Computed values

the second transition state in the aqueous cleavage of the Ge-O bond of Ge(OH)-OGeOH (a cluster model of GeO) by HCl, 3 further explicit waters, etchant at 1 mol/L, its parts already together, associative path; at this point: H transfer; B3LYP-D4/C-PCM; Ge(central)–O(leaving) bond length 1.831 angstrom; imaginary frequency magnitude 614 cm⁻¹